First-principles data

crystal & symmetry & case & theory & remark & result \\
\hline
orthorhombic Cs$_2$Zn$_3$SnP$_4$(001) slab & Ibam & against: CdTe & band alignment (HSE06, as a correction to r²SCAN+rVV10) & - & conduction-band discontinuity with respect to CdTe (HSE06 hybrid functional, lowest-energy surface) 3.23 eV; HSE06 valence band offset (hole barrier) from CdTe at the most stable surface -3.86 eV; lower of the HSE06 electron and hole injection barriers from CdTe -3.86 eV \\
tetragonal Hg$_2$GeSiAs$_4$ & I$\bar{4}$ & - & r²SCAN+rVV10 & - & modulus of elasticity in shear 33 GPa; Young's modulus (Y) 84 GPa \\
monoclinic Mn$_3$In$_2$F$_8$ & C2/m & - & r²SCAN+U+rVV10 & the magnetic order is undecided & maximum local moment m$_{max}$ 4.25 μ_B; μ$_{0M}$ 0.00 T; energy by which FM order is favored over the best competing order 0.0 meV per magnetic atom \\
BaZnTe2O7 & Ama2 & (010) surface & r²SCAN+rVV10 & - & EA (semi-local DFT) 2.30 eV; semilocal IP 4.91 eV \\
rhombohedral YHfN$_2$ & R$\bar{3}$m & - & LDA & - & magnetic moment 0.0 μB/atom \\
Rb3Nb(O2)4 & I-42m & - & r2SCAN & - & hole polaron level depth (ε$_{pol}$ − E$_{VBM}$) 2.55 eV; stabilisation energy of the self-trapped hole relative to the delocalised hole 1.18 eV; depth of the self-trapped hole level on O 2.55 eV \\
rhombohedral CsSbO$_3$(0001) slab & R$\bar{3}$ & - & r²SCAN+rVV10 & - & E$_{surf}$ 0.1 J/m2 \\
monoclinic HfTaSe$_4$ & C2/m & - & r²SCAN+D4 & - & compression modulus 35 GPa \\